crystal; case; experiment; method; EA [eV]
InSb; (110) face, 7.0 Å thick film; electron affinity 4.59 eV (single crystal, (110) face, photoelectric threshold minus gap); DFT (PBE); 4.27